Compound & Space group & Case & Method & Remark & Result \\
\hline
the reaction CH3N(C)CH2CH(CH3)O* → CH3N(C)CH2CH(CH2)O* + H* on Ni(111) & - & - & RPBE//rev-vdW-DF2 & - & activation energy (E$_{a}$) relative to the adsorbed reactant state 1.49 eV \\
MoO$_{2}$F* → MoOF* + O* on Mo(321) & - & - & RPBE//rev-vdW-DF2 & - & activation energy (E$_{a}$) relative to the adsorbed reactant state 0.62 eV \\
a free-standing (001) film of 6 cation layers cut from antipolar orthorhombic (Pbca) ZrO2 & - & indexed on a 10.1 × 5.3 × 5.1 Å cell, with 2 H2O taken up on each face per 53 Å² cell & r2SCAN+rVV10 & not checked against measurements; sensitive to the arrangement of H; the k-mesh can miss a band edge & mean electron affinity χ of the two faces, referenced to the bulk conduction band minimum 2.09 eV \\
amorphous Al2O3 & - & reaction Al-O + H2 → Al-H + H-O of one molecule with one Al-O bond, at one 1.78 Å bond picked as typical, with the attacked Al bonded to 5 O, and the leaving O to 3 Al at angles of 129° and 136° to the bond, at the transition state & r2SCAN+rVV10 & a learned potential made the glass; other bonds change too; the attacked bond doesn't fully break; a higher saddle may lie on the way & Al–O distance (attacked atom to leaving atom) 1.86 Å; distance between the attacked Al and the attacking H of the molecule 1.90 Å; H···H distance (attacking atom of the molecule to transferred atom) 1.52 Å; O(leaving)–H(transferred) distance 0.99 Å \\
wurtzite GaN with Li on 12.5% of the cation sites and Nb on 12.5% of the cation sites & - & stress-free, one quasi-random Ga36Li6Nb6N48 cell & DFT (r2SCAN) & not checked against measurements; the gap is narrow, which makes responses unsure & static dielectric constant in the c-plane, strain-clamped 12.28; κ$_{33}$ (static, fixed strain) 29.07 \\
gas-phase dissociative ionization e⁻ + GeH(OMe) → Ge(OMe)⁺ + H + 2 e⁻ & - & - & ωB97M-V//ωB97X-D3(BJ) & not checked against measurements & 0 K thermochemical threshold energy 9.32 eV \\
an O vacancy in amorphous Ga-Zn oxide (Ga:Zn = 2:1) & - & 168-atom sample no. 2 & HISS & a learned potential made the glass; not checked against measurements & CTL (+2/0) depth from the CBM, most stable site at each charge 0.49 eV \\
aqueous conversion of [CeF2(H2O)6]⁺ (dodecahedral, doublet) to [CeF2(H2O)4]⁺ (octahedral, doublet) & - & reaction balanced with liquid water & r2SCAN-D4/SMD//B3LYP-D4 with no outer waters & not checked against measurements; Ce's f orbital was held fixed, which can move it by several kJ/mol & standard Gibbs free energy change at 25 °C 2.3 kJ mol⁻¹ \\
reaction Al(C2H5)(hfac)* → Al(hfac)* + C2H5* on Al-terminated θ-CuAl2(001) & - & hfac: hexafluoroacetylacetonate & RPBE//rev-vdW-DF2 & - & activation energy (E$_{a}$) relative to the adsorbed reactant state 1.10 eV \\
am-In$_{2}$O$_{3}$ & - & 17 O atoms (those within 4 Å of the defect) at an O vacancy holding two H (charge 0; as two H on metals; the missing O was bonded to 4 In; nearest metals In at 2.1 Å, In at 2.4 Å, In at 2.7 Å, In at 2.8 Å and In at 3.5 Å) & DFT (r2SCAN) & not checked against measurements; a learned potential made the glass; includes a lasting rearrangement of the glass & average initial-state O 1s core-level binding energy shift relative to the same atoms in the defect-free structure 0.06 eV \\
surface-bound Mo(HI)N on (001)-oriented, Mo/N-terminated beta-phase Mo$_{2}$N & - & - & RPBE//rev-vdW-DF2 & the same calculation in rev-vdW-DF2 missed its lab check & energy of formation from Mo(s), HI(g), NH$_{3}$(g) and H$_{2}$(g) 1.22 eV \\
amorphous indium gallium zinc oxide with an atomic ratio of In:Ga:Zn = 2:1:2 & - & O atom (bonded to 2 In and 2 Zn at 2.01 to 2.23 Å), no defects, quench #2 & HSE06 on r2SCAN geometries & such values missed their lab check; a learned potential made the glass & oxygen-17 quadrupolar coupling C_Q -3.29 MHz \\
amorphous TiO2 with 4.1 OH per nm² & - & MoO2Cl2 adsorbed on a full inhibitor layer of bis(dimethylamino)dimethylsilane (bound by SiMe2(NMe2)2 + H* → SiC4H12N* + C2H7N; 2.0 per nm²), 1.46 nm² cell, gas at 10 Pa & transition-state theory on rev-vdW-DF2//r2SCAN+rVV10 & not checked against measurements; one patch of a glass that a learned potential made; with estimated vibrations & log10(equilibrium coverage) of the molecularly adsorbed species at 400 °C, as a fraction of sites and with reactions neglected -6.3 \\
CH$_{3}$CH$_{2}$CH$_{2}$CH$_{2}$ adsorbate on CoSi$_{2}$(111), Si-terminated & - & - & RPBE//rev-vdW-DF2 & the same calculation in rev-vdW-DF2 missed its lab check & formation energy relative to CH$_{4}$(g) and H$_{2}$(g) 2.94 eV \\
amorphous indium gallium zinc oxide with an atomic ratio of In:Ga:Zn = 1:1:2 & - & O atom (of a hydroxyl; neighbours Zn at 1.91 Å (which has 4 O), Zn at 2.05 Å (5 O); H at 0.966 Å; 0.97 Å from the defect) at interstitial H (charge -1; as a hydroxyl; nearest metals Zn at 2.5 Å, Zn at 2.6 Å, Ga at 2.9 Å, In at 3.4 Å and Ga at 3.5 Å) & DFT (r2SCAN) & not checked against measurements; a learned potential made the glass; metals trap two of the electrons, and in HSE06 such forms are almost never as stable as charge +1; without the cell's charged background, about 0.2 eV higher per unit of positive charge; with the core hole its sign may differ & O 1s binding energy shift without final-state effects, relative to the O average in the defect-free film 0.55 eV; O 1s BE shift (initial state only, same atom, defective minus pristine) 0.06 eV \\
amorphous ternary oxide containing indium and gallium in a mole ratio of 1 to 5 & - & Ga atom (bonded to 5 O; 3.50 Å from the defect) at interstitial H (charge -1; as H on metal; nearest metals Ga at 1.7 Å, Ga at 1.8 Å, Ga at 2.3 Å, Ga at 2.8 Å and In at 3.3 Å) & DFT (r2SCAN) & such values missed their lab check; a learned potential made the glass; usually not the lowest form at this charge & C_Q(⁷¹Ga) 8.3 MHz; asymmetry parameter of the nuclear quadrupole interaction 0.47 \\
gas-phase reaction MgCp(NH2) → MgCp + NH2 & - & - & a collision-limit estimate on ωB97M(2)//PBE0-D3(BJ) & not checked against measurements & log10(k∞,max/s⁻¹) at 200 °C -21.4; log10(k∞,max/s⁻¹) at 300 °C -14.8; log10(k∞,max/s⁻¹) at 400 °C -10.2 \\
reaction of WF$_{6}$ with HCl to form WClF$_{5}$ and HF in the gas phase & - & - & transition-state theory with Eckart tunneling on ωB97M-V//ωB97X-D3(BJ) & this method missed its lab check on rates; part of the path wasn't followed, so the barrier may be higher & high-pressure-limit log₁₀(reaction efficiency per collision) at 100 °C -18.6; high-pressure-limit log₁₀(reaction efficiency per collision) at 200 °C -15.4; high-pressure-limit log₁₀(reaction efficiency per collision) at 300 °C -13.3; high-pressure-limit log₁₀(reaction efficiency per collision) at 400 °C -11.8 \\
Si$_{52}$N$_{56}$H$_{16}$ model of Si-rich a-SiN:H with 13% hydrogen content & - & reaction Si-N + NH3 → Si-NH2 + H-N of one molecule with one Si-N bond, lowest-lying among such bonds considered & r2SCAN on r2SCAN+rVV10 geometries & the same calculation in r2SCAN+rVV10 missed its lab check on reaction energies; the glass is a bond-switching model & E(product) − E(empty glass) − E(free molecule) -0.54 eV \\
reaction Si(CH3)2(N(C(CH3)(NCH3))(CH3))* → Si(CH3)(N(C(CH3)(NCH3))(CH3))* + CH3* on Cu(111) & - & - & r2SCAN+rVV10//rev-vdW-DF2 & not checked against measurements & energy of reaction with all species adsorbed separately 0.84 eV \\
amorphous ternary oxide containing indium and gallium in a mole ratio of 1 to 2 & - & O atom (neighbours Ga at 1.82 Å (which has 4 O), Ga at 1.98 Å (5 O), In at 2.11 Å (5 O); 2.43 Å from the defect) at an O vacancy (charge +1; the missing O was bonded to 1 In and 2 Ga; nearest metals Ga at 1.8 Å, Ga at 2.0 Å, In at 2.3 Å, In at 3.3 Å and Ga at 3.5 Å) & DFT (r2SCAN) & not checked against measurements; a learned potential made the glass; it may ionize in a larger cell; this form is never the stable one in HSE06 & ¹⁷O Fermi contact term -77.8 MHz; smallest-magnitude principal value of the ¹⁷O hyperfine tensor -68.8 MHz; intermediate-magnitude principal value of the ¹⁷O hyperfine tensor -69.9 MHz; oxygen-17 principal hyperfine parameter A of largest magnitude -94.7 MHz \\
amorphous indium gallium zinc oxide with an atomic ratio of In:Ga:Zn = 1:1:4 & - & O atom (bonded to 1 In, 1 Ga and 1 Zn; 3.65 Å from the defect) at an O vacancy holding one H (charge +1; as H on metal; the missing O was bonded to 4 Zn; nearest metals Zn at 1.9 Å, Zn at 2.1 Å, Zn at 2.4 Å, Zn at 2.8 Å and Zn at 2.9 Å) & DFT (r2SCAN) & such values missed their lab check; a learned potential made the glass; the sign means little, as η is near 1 & oxygen-17 quadrupolar coupling C_Q 4.33 MHz; asymmetry parameter of the nuclear quadrupole interaction 0.90 \\
sinoite (Si$_{2}$N$_{2}$O) & - & (P$_{Si}$–B$_{Si}$) defect complex, in the q = 0 charge state & DFT (r2SCAN) & - & Si Bader charge averaged over 2 atoms located 3.4 Å from the center of the defect 3.13 e; Si Bader charge averaged over 2 atoms located 3.7 Å from the center of the defect 3.12 e; Si Bader charge averaged over 2 atoms located 3.8 Å from the center of the defect 3.12 e; Bader charge of one N atom 3.9 Å from the defect center -2.31 e; Bader charge of one Si atom 4.1 Å from the defect center 3.12 e \\
tetragonal NbAl$_{3}$ & No. 139 & point defect Si$_{Al}$, Al sublattice 4d, Strukturbericht D0_22 & PBEsol + defect scattering theory & not checked against measurements; only the initial slope, as a whole at.% may add far less; may not be converged with the cell's size & direction-averaged residual resistivity per atomic percent in the dilute limit 11.0 μΩ cm per at.% \\